DFT results

According to DFT (PBE), calcium hexaboride in Pm-3m, No. 221 has a longitudinal speed of sound in a polycrystal of 10.38 km/s, a transverse speed of sound in a polycrystal of 5.901 km/s and an elastic Debye temperature of 900.5 K. As measured, it has a Debye temperature of 700 K (diffraction, x-ray).

At the r2SCAN meta-GGA level, Ge3CO8 in C2 (remark: doubtful: it includes the strain energy of another functional's geometry) shows an energy of formation of -1.5 eV per atom.